Simulation summary

When the NH₃-aided reaction of SiF₃-NHSiH₃ (SiN cluster model) with liquid water to break the Si-N bond (associative pathway, 3 additional explicit waters, etchant concentration 1 mol/L) is calculated with r²SCAN-D4/SMD//B3LYP-D4 (remark: this method missed its lab check; ωB97M-V's Si-N barriers are far below those from measured etch rates), the Gibbs energy barrier at 25 °C (largest rise from the reactants or any minimum reached first) is 25.8 kJ/mol and the log10 of the Eyring rate per bond in s⁻¹ (25 °C, 1 mol/L of etchant) is 8.3.